Calculations on CsCl-type LaHg(110) surface (space group #221) (5.5 Å thin film) with DFT-r2SCAN yield an E_vac − EF of 3.0 eV.
Calculations on orthorhombic copper germanium selenide(010) surface (5.9 Å thin film) with DFT-PBEsol yield an E_vac − EF of 5.0 eV.
Calculations on the (11-20) surface of CoNiAl (space group P3m1) (5.2 Å film) with DFT-PBE yield an E_vac − EF of 4.0 eV.
With RPBE, we obtain for indium(110) surface (space group #229) (13.5 Å thin film) an E_vac − EF of 3.7 eV. Experiment gives In (phase not stated) a work function of 4.12 eV (polycrystal or average over low-index faces).
With DFT-PBE, we obtain for the (001) surface of RuNiSi2 (space group P21) (9.1 Å film) an E_vac − EF of 4.4 eV.
With DFT-r2SCAN, we obtain for a (10-10) surface slab of tantalum hemicarbide (thickness ~8 Å, V replacing the outermost Ta atoms) (remark: doubtful) an E_vac − EF of 3.4 eV.
Calculations on Co3NiCu2(100) surface (space group #12) (6.2 Å thin film) with DFT-PBE yield an E_vac − EF of 5.0 eV.
With DFT-PBE, we obtain for a 2D sheet of HfTaSe4 (space group #12) (number of layers: 2) an E_vac − EF of 4.8 eV.
With LAK, we obtain for a 2D sheet of GeBi2Se4 (space group #160) (number of layers: 2) (remark: doubtful) an E_vac − EF of 5.9 eV.
Calculations on ordered Cs0.5Na0.5Au(110) surface (space group #123) (11.1 Å thin film) with DFT-PBEsol yield an E_vac − EF of 3.0 eV.
With DFT-r2SCAN, we obtain for Ta6C2N(11-20) surface (space group #149) (8.1 Å thin film) an E_vac − EF of 3.7 eV.
Calculations on ordered NiGe0.5Si0.5(010) surface (space group #11) (10.1 Å thin film) with DFT-PBEsol yield an E_vac − EF of 4.8 eV.
With DFT-r2SCAN, we obtain for hcp hafnium(11-20) surface (8.0 Å thin film) an E_vac − EF of 3.2 eV. Experiment gives Hf (P63/mmc) a work function of 3.9 eV (commercially pure, 0.2-3% Zr).
With DFT-PBEsol, we obtain for the (11-20) surface of AlCu (space group R-3m) (6.9 Å film) an E_vac − EF of 4.4 eV.
With DFT-PBE, we obtain for the (010) surface of FeB-type TiSi (space group Pnma) (7.2 Å film) an E_vac − EF of 3.9 eV.
With DFT-r2SCAN, we obtain for Ta2NbC3(10-10) surface (space group #164) (11.0 Å thin film) an E_vac − EF of 4.2 eV.
Calculations on NiCu5(100) surface (space group #12) (6.1 Å thin film) with DFT-r2SCAN yield an E_vac − EF of 4.9 eV.
With DFT-PBE, we obtain for ZrTiNbN3(010) surface (space group #44) (4.4 Å thin film) an E_vac − EF of 2.7 eV.
With DFT-PBEsol, we obtain for PtPb4(101) surface (space group #125) (8.9 Å thin film) an E_vac − EF of 3.9 eV.
Calculations on the (110) surface of CuAsN2 (space group I-42d) (6.4 Å film) with DFT-PBE yield an E_vac − EF of 5.1 eV.
With rev-vdW-DF2, we obtain for a 2D sheet of PbGeCTe (space group #160) (thickness 1 layer) (remark: doubtful) an E_vac − EF of 3.4 eV.
Calculations on a (001) surface slab of rhodium germanide (thickness ~10 Å, Si replacing the outermost Ge atoms) with PBEsol+SOC yield an E_vac − EF of 4.7 eV.
With DFT (LDA), we obtain for the (100) surface of Co2ZrSi2 (space group I4/mmm) (7.4 Å film) an E_vac − EF of 4.8 eV.
Calculations on CaCo2As2(101) surface (space group #139) (7.4 Å thin film) with DFT-PBEsol yield an E_vac − EF of 4.5 eV.